Computed values

Calculations on UCr2Se6 (C2/m, No. 12) with r2SCAN+rVV10 yield a volume of 24 Å³/atom.
With r²SCAN, we obtain for Sc2Pt3Al (R-3m) a wavelength (dip in reflectance) of 570 nm and a reflectance (dip in reflectance) of 48 %.
With r²SCAN, we obtain for Bi2CuTi6 (P-62m, No. 189) a plasma frequency of 1.75 eV, a rms Fermi velocity of 1.79 ×10⁵ m/s, a resistivity times mean free path of 29.8 ×10⁻¹⁶ Ω m², a lowest plasma frequency of 1.06 eV, a highest plasma frequency of 2.64 eV and a resistivity times mean free path along best axis of 13.3 ×10⁻¹⁶ Ω m².
Calculations on CeCsSiSe4 (P212121, No. 19) with r2SCAN+rVV10 yield an elastic constant (C44) of 10.9 GPa, an elastic constant (C55) of 6.5 GPa and an elastic constant (C66) of 12.4 GPa.